Within r²SCAN, a (001)-oriented surface of Ga7ScN8 (Cm, no. 8) (terminated by Ga2N2 over Ga2N2 and Ga2N2, from the bulk band edges) is found to have an ionisation energy of 6.3 eV.
Within r²SCAN, the (001) surface of BaMg2O3 (Immm) (ending in Mg over O, from the bulk band edges) is found to have an ionisation energy of 4.4 eV.
Within HSE, a (11-1)-oriented surface of AgSiF5 (C2/c, no. 15) (terminated by Ag over F, from the bulk band edges) is found to have an ionisation energy of 7.8 eV.
A (010)-oriented surface of Au2Tl2P2Se6 (C2/m, no. 12) (terminated by 2 Se (out of AuSe2) over Au (out of AuSe2) and Tl2P2Se2, from the bulk band edges) was studied in r²SCAN+rVV10, where its ionisation energy equals 5.5 eV.
Within r²SCAN, a (010)-oriented surface of SrLiP3O9 (P-1, no. 2) (terminated by O over O, O and P, from the bulk band edges) is found to have an ionisation energy of 8.7 eV.
A (1110)-oriented surface of Be4CdTe5 (I-4m2, no. 119) (terminated by Te over CdBe4Te3, from the bulk band edges) was studied in r²SCAN+rVV10, where its ionisation energy equals 5.2 eV.
The (10-1) surface of BaCo3O6 (C2/m) (ending in 3 O over BaCo3, from the bulk band edges) was studied in r²SCAN+U, where its ionisation energy equals 5.5 eV.
A (110)-oriented surface of distorted infinite-layer FeCaO2 (terminated by a half-occupied layer of Fe over O, from the bulk band edges) was studied in r²SCAN+U, where its ionisation energy equals 5.4 eV.
A (001)-oriented surface of NbNdNaKO5 (P4/nmm, no. 129) (terminated by a half-occupied layer of K over O, from the bulk band edges) was studied in r²SCAN (remark: 4f levels left out), where its ionisation energy equals 4.3 eV.
Within HSE, a (10-11)-oriented surface of RhLa3O6 (R-3, no. 148) (terminated by a half-occupied layer of Rh over 2 O, from the bulk band edges) is found to have an ionisation energy of 5.0 eV.
The (110) surface of CuMg2InS4 (I-42m) (ending in S over 2 Mg, from the bulk band edges) was studied in r²SCAN, where its ionisation energy equals 5.4 eV.
A (010)-oriented surface of C8H7NdO9 (P-1, no. 2) (terminated by Nd over HO3, from the bulk band edges) was studied in r²SCAN+rVV10 (remark: 4f levels left out), where its ionisation energy equals 6.0 eV.
The (110) surface of (NH4)3Ga2(PO4)3 (C2/c) (ending in HO over HO and N2H2P, from the bulk band edges) was studied in HSE, where its ionisation energy equals 7.5 eV.
A (110)-oriented surface of BiSr4AsO (I4mm, no. 107) (terminated by a half-occupied layer of Sr over Sr2BiAsO, from the bulk band edges) was studied in r²SCAN+rVV10, where its ionisation energy equals 2.5 eV.
Within r²SCAN, a (101)-oriented surface of Cu5CsSe3 (Pmma, no. 51) (terminated by Cu over Se, from the bulk band edges) is found to have an ionisation energy of 3.7 eV.
Within HSE, a (110)-oriented surface of Ga4SrO7 (C2/c, no. 15) (terminated by GaO over O, from the bulk band edges) is found to have an ionisation energy of 7.2 eV.